[AMSET without the carriers' screening of phonons (r2SCAN's bands fitted to HSE06's, with spin-orbit coupling)] BiIrS (P2_13), temperature: 600, bands: hse06, carriers: holes, doping: 19: Seebeck coefficient calculated with AMSET at 600 K and a hole concentration of 10¹⁹ cm⁻³ = 412 uV/K, AMSET power factor S²σ at optimal hole doping at 600 K = 55.0 μW/(cm K²), maximum p-type power factor along the best axis at 600 K from AMSET = 55.0 μW/(cm K²), p-type power factor anisotropy at 600 K (AMSET, best-axis peak over worst-axis value at the same doping) = 1.0, peak p-type ZT at 600 K with an assumed lattice thermal conductivity = 1.63